DFT results

Formula & Case & Functional & Remark & Mean ICOHP per Br-Al bond, added Br with 1 Al neighbors [eV] & ICOBI-derived mean bond order of Br–Al bonds formed by added Br having 1 Al in the first coordination shell \\
\hline
hydroxylated α-phase Al$_{2}$O$_{3}$(0001) with 15.3 bridging OH per nm², after replacing 0.7 OH per nm² with Br & simulation cell with a 1.37 nm² cross-section parallel to the surface & r²SCAN+rVV10 & from a provisional projection & -2.37 & 0.34 \\